According to DFT (r2SCAN), an O atom (bonded to 1 In, 1 Ga and 1 Zn; to 1 In, 1 Ga and 2 Zn without the defect; 2.74 Å from the defect) at an O vacancy holding one H (charge +1; as H on metal; the missing O was bonded to 3 In and 1 Zn; nearest metals In at 1.8 Å, In at 2.5 Å, In at 2.8 Å, In at 2.9 Å and Zn at 3.0 Å) in amorphous InGaZnO$_{4}$ with a low mass density of 5.53 g cm⁻³ (remark: not checked against measurements; a learned potential made the glass; without the cell's charged background, about 0.2 eV higher per unit of positive charge; with the core hole its sign may differ) has an initial-state O 1s binding-energy shift (relative to its element's mean in the defect-free film) of -0.26 eV and an initial-state O 1s binding-energy shift (relative to the same atom without the defect) of -0.18 eV.